Computed values

Within r²SCAN, a (010)-oriented film of Co1 Pt1 Si2 (about 12 Å thick, orientation given in the ordered crystal's axes, with iridium in place of the outermost platinum) is found to have a DOS within ~0.2 eV of EF of 0.291 states/eV per atom.

A (1 0 0)-oriented surface of Ge2 Pd2 Sr1 (space group I4/mmm) (film 4.4 angstroms in thickness) was studied in PBEsol, where its DOS within ~0.2 eV of EF equals 0.739 states/eV per atom.

A free-standing 2D crystal of Hf2 S1 Se1 Te2 (space group Pm) (number of layers: 1) was studied in rev-vdW-DF2, where its DOS within ~0.2 eV of EF equals 0.177 states/eV per atom.

Within PBEsol, a (1 0 0)-oriented surface of Nb1 O4 Ti1 (space group Cmmm) (film 13.2 angstroms in thickness) is found to have a DOS within ~0.2 eV of EF of 0.471 states/eV per atom.

N1 Zr2 (space group P42/mnm) was studied in PBEsol, where its DOS within ~0.2 eV of EF equals 0.514 states/eV per atom.

Within PBE, a (110)-oriented film of Al1 Ir1 (thickness ≈ 11 Å) is found to have a DOS within ~0.2 eV of EF of 0.323 states/eV per atom.

Within LDA, a (11-20)-oriented surface of C3 Mo2 W1 (space group P-6m2) (film 4.3 angstroms in thickness) is found to have a DOS within ~0.2 eV of EF of 0.706 states/eV per atom.

Within r²SCAN, a (110)-oriented film of Fe1 Pt1 (thickness ~8 Å, Ru replacing the outermost Fe atoms) is found to have a DOS within ~0.2 eV of EF of 0.725 states/eV per atom, a near-EF spin polarization of -15.88 % and a largest on-site spin moment of 3.209 μ_B.